amorphous SiO2 with 4.1 OH per 100 Å² of surface, reaction [C2H3O2]* + Mo(NtBu)2(NMe2)2 → NMe2* + [C2H3O2]Mo(NtBu)2(NMe2) (Mo(NtBu)2(NMe2)2 = bis(tert-butylimido)bis(dimethylamido)molybdenum) at a full inhibitor layer of acetic acid (bound by AcOH + OH* → C2H3O2* + H2O; 3.4 per nm²), 1.45 nm² supercell by r²SCAN+rVV10 (remark: not checked against measurements; from a constrained structure, not a true saddle; one patch of a glass that a learned potential made; the slab has a lower form) → transition-state level, with the zero of energy at the separated reactants 0.37 eV, activation barrier relative to the adsorbed state 1.25 eV
non-crystalline Si3N4 with 4.3 surface NH2 and 4.3 surface NH per square nanometer, reaction Ru(tmm)(CO)3 → Ru(tmm)(CO)2* + CO (Ru(tmm)(CO)3 = tricarbonyl(trimethylenemethane)ruthenium) at a full inhibitor layer of CF3COOH (bound by CF3COOH + NH2* → C2O2F3* + NH3; 3.4 per nm²), less one molecule per cell,, 1.16 nm² supercell by ωB97M-V//r²SCAN+rVV10 (remark: not checked against measurements; an unconfirmed saddle; its edge-sharing tetrahedra may be unusually reactive; one patch of a glass that a learned potential made; the slab has a lower form) → transition-state level, with the zero of energy at the separated reactants 0.91 eV, activation barrier relative to the adsorbed state 1.69 eV, change in transition-state energy due to the inhibitor (inhibited − uninhibited, most favorable site on each) 0.06 eV
clean ruthenium (0001) surface, reaction [C4H9N]H* + HfCl4 → [C4H9N]HfCl3* + HCl at a full inhibitor layer of butylamine (bound by BuNH2 → C4H10N* + ½ H2; 2.5 per nm²), 1.57 nm² supercell by rev-vdW-DF2//r²SCAN+rVV10 (remark: not checked against measurements; from a constrained structure, not a true saddle; the products lie above the transition state) → transition-state level, with the zero of energy at the separated reactants 0.79 eV
amorphous Al2O3 with 7.2 OH per 100 Å² of surface, reaction [CH3S]* + MoCl5 → Cl* + [CH3S]MoCl4 at a full inhibitor layer of methanethiol (bound by MeSH + OH* → CH3S* + H2O; 4.5 per nm²), 1.11 nm² supercell by rev-vdW-DF2//r²SCAN+rVV10 (remark: not checked against measurements; from a constrained structure, not a true saddle; one patch of a glass that a learned potential made; the products lie above the transition state; the slab has a lower form) → transition-state level, with the zero of energy at the separated reactants -1.16 eV